First-principles data

At the MACE-MPA-0 (machine-learned potential) level, Co2PtMn (Pmmm) shows an energy of formation of -0.04 eV/atom.
At the SevenNet-l3i5 (machine-learned potential) level, NdNi4Si (Cmmm, no. 65) shows an energy of formation of -0.57 eV/atom.
At the HSE06 hybrid DFT level, BIn3Sb4 (P4/mmm, no. 123) (remark: doubtful: it includes the strain energy of another functional's geometry) shows an energy of formation of 0.38 eV/atom.
At the GGA-PBEsol level, Mg5Mn2Se3Te4 (R3m, no. 160) shows an energy of formation of -0.70 eV/atom.
According to RPA@r2SCAN, B1 PbTe has an energy of formation of -0.45 eV/atom. Measurements on it find a formation enthalpy of -69.45 kJ/mol (298 K).
According to r2SCAN meta-GGA, AuInS2 (Pna21, no. 33) has an energy of formation of -0.46 eV/atom.
At the r2SCAN+rVV10 level, ClSV (C2/m, no. 12) shows an energy of formation of -1.34 eV/atom.
According to HSE06 hybrid DFT, La3Te4 (R-3m, no. 166) (remark: doubtful: it includes the strain energy of another functional's geometry) has an energy of formation of -1.74 eV/atom.
According to r2SCAN meta-GGA, MgPb3Se5Sn (R-3m, no. 166) (ordering with R-3m symmetry, 0% of pairs unlike) has an energy of formation of -0.75 eV/atom.
According to MACE-MPA-0+D3(BJ) (machine-learned potential), MgHgCd2Te4 (R3m) has an energy of formation of -0.40 eV/atom.
According to r2SCAN+rVV10, Au2CuSn (Fm-3m, no. 225) has an energy of formation of 0.04 eV/atom.
At the MACE-MPA-0 (machine-learned potential) level, Al3Mg3O14Si2Ta (P321, no. 150) shows an energy of formation of -2.96 eV/atom.
At the GGA-PBEsol level, BaCl6Si (Fm-3m, no. 225) shows an energy of formation of -1.55 eV/atom.
At the PET-OMat-S (machine-learned potential) level, AgCu2In2Ni (P3m1, no. 156) shows an energy of formation of 0.01 eV/atom.
At the HSE06 hybrid DFT level, NbCr5Mo6 (Immm) (remark: doubtful: it includes the strain energy of another functional's geometry) shows an energy of formation of 0.48 eV/atom.
According to rev-vdW-DF2, HfSn3S6Te2 (P3m1) has an energy of formation of -0.62 eV/atom.
At the GGA-PBEsol level, Al2CaCd2Mg (P-3m1, no. 164) shows an energy of formation of -0.15 eV/atom.
According to r2SCAN meta-GGA, N5Ta2V3 (P-6m2, no. 187) has an energy of formation of -1.31 eV/atom.
At the SevenNet-l3i5 (machine-learned potential) level, BaSe3Ti (P3m1, no. 156) shows an energy of formation of -1.22 eV/atom.
According to r2SCAN+rVV10, Bi4S7Sn (Cm, no. 8) has an energy of formation of -0.47 eV/atom.
According to HSE06 hybrid DFT, HfPt4Sb4Zr2 (I-42m, no. 121) has an energy of formation of -1.11 eV/atom.
At the GGA-PBEsol level, Re8V (I4/mmm, no. 139) shows an energy of formation of 0.16 eV/atom.
At the r2SCAN meta-GGA level, PPbPt5 (P4/mmm, no. 123) shows an energy of formation of -0.27 eV/atom.
According to r2SCAN+D3(BJ), Bi2CuNaO2S2 (P-4m2, no. 115) has an energy of formation of -0.95 eV/atom.
At the HSE06 hybrid DFT level, SnSiO3 (Cmcm) (remark: doubtful: it includes the strain energy of another functional's geometry) shows an energy of formation of -1.91 eV/atom.
At the r2SCAN meta-GGA level, Bi2LaPb (P4/mmm, no. 123) shows an energy of formation of -0.61 eV/atom.
According to RPA@r2SCAN, PbO2 (Fm-3m) has an energy of formation of -0.84 eV/atom. Experimentally, PbO2 (rutile, P42/mnm) has a formation enthalpy of -277 kJ/mol (298 K).
At the PET-OMAD-S (machine-learned potential) level, AuRh3 (Cmmm, no. 65) shows an energy of formation of 0.16 eV/atom.
According to r2SCAN meta-GGA, AlCa2GaH2Sn2 (P3m1, no. 156) has an energy of formation of -0.46 eV/atom.
According to rMS-RPBEl, HgSe3SnZn (P3m1, no. 156) has an energy of formation of -0.20 eV/atom.
At the GGA-PBEsol level, NbPt3 (I4/mmm, no. 139) shows an energy of formation of -0.68 eV/atom.
According to optB88-vdW, Cu3RuTi2 (Cmmm, no. 65) (remark: doubtful: it includes the strain energy of another functional's geometry) has an energy of formation of -0.15 eV/atom.